Computed values

crystal  symmetry  case  functional  remark  result
GaP  -  Re dopant on a Ga site  r2SCAN with HSE06 band edges  such peaks were too low in GaN  PL band maximum ħω_max for radiative capture of a VBM hole in charge state -1 1.56 eV
luzonite Ga3AlAs4  -  Fe dopant on an Al site, alloy with ordered site occupancies  r2SCAN with HSE06 band edges  such peaks were too low in GaN; this method missed its lab check on levels  PL peak position for radiative electron capture by the 0 charge state 0.77 eV
alpha-TeO2  -  vanadium dopant on a Te site  r2SCAN with HSE06 band edges  such peaks were too low in GaN; this method missed its lab check on levels  PL band maximum ħω_max for radiative capture of a VBM hole in charge state 0 1.17 eV
MgZn3Se4  P-43m  Sc on Zn's site, an ordered alloy  r2SCAN with HSE06 band edges + a polaron self-interaction correction  such peaks were too low in GaN; this method missed its lab check on levels  PL band maximum ħω_max for radiative capture of a VBM hole in charge state 0 2.03 eV
MgZn7Se8  F-43m  interstitial N, alloy with ordered site occupancies  r2SCAN with HSE06 band edges  a lower state may be missing; such peaks were too low in GaN  PL band maximum ħω_max for radiative capture of a VBM hole in charge state -1 0.91 eV
AlSb  -  Pt dopant on an Al site  r2SCAN+rVV10 with HSE06 band edges  such peaks were too low in GaN  PL peak position for radiative electron capture by the 0 charge state 0.77 eV
InAl3P4  P-43m  Br dopant on a P site, alloy with ordered site occupancies  r2SCAN with HSE06 band edges  such peaks were too low in GaN  PL band maximum ħω_max for radiative capture of a VBM hole in charge state 0 0.72 eV
MgAl2O4 spinel  Fd-3m  Sn on Mg's site  r2SCAN with HSE06 band edges  such peaks were too low in GaN  PL band maximum ħω_max for radiative capture of a VBM hole in charge state +1 2.79 eV